| formula | case | method | remark | ⁷¹Ga C_Q [MHz] | EFG asymmetry parameter η |
|---|---|---|---|---|---|
| underdense amorphous InGaZnO<sub>4</sub> of density 5.53 g/cm³ | Ga atom (bonded to 4 O; 3.33 Å from the defect) at an O vacancy holding one H (charge -1; as H on metal; the missing O was bonded to 1 Ga and 2 Zn; nearest metals Ga at 1.6 Å, Zn at 2.4 Å, Zn at 2.8 Å, Zn at 3.3 Å and Ga at 3.3 Å) | r²SCAN | such values missed their lab check; a learned potential made the glass; metals trap two of the electrons, and in HSE06 such forms are almost never as stable as charge +1 | -12.8 | 0.23 |